Computed values

When amorphous indium gallium zinc oxide (In:Ga:Zn = 1:1:2 in atomic ratio) with interstitial hydrogen (simulation cell of 162 atoms, sample ID 5, Fermi level at the conduction band bottom, energies vs. ½H$_2$) is calculated with HSE06 (remark: a learned potential made the glass; not checked against measurements; includes a lasting rearrangement of the glass), the formation energy at the most stable site (charge -1, as a hydroxyl beside two trapped electrons) is 0.49 eV.
We ran HISS on H_i defect in amorphous In-Zn oxide, cation ratio In:Zn = 1:1 (simulation cell of 162 atoms, sample ID 4, Fermi level at the conduction band bottom, energies vs. ½H$_2$) (remark: a learned potential made the glass; not checked against measurements) and found that its formation energy at the most stable site (charge -1, counting only the hydride at -1) is 0.39 eV.
When an O vacancy in amorphous In-Ga oxide (In:Ga = 3:1) (180-atom sample no. 1, Fermi level at the conduction band minimum, against ½O2) is calculated with DD-PBE0 (remark: a learned potential made the glass; not checked against measurements; corrected for the glass's own relaxation), the formation energy at the most stable site (charge 0) is 2.25 eV.
We ran HSE06 on interstitial H in amorphous In2O3 (180-atom sample no. 7, Fermi level at the conduction band minimum, against ½H2) (remark: a learned potential made the glass; not checked against measurements) and found that its formation energy at the most stable site (charge -1, counting only the hydride at -1) is 1.23 eV.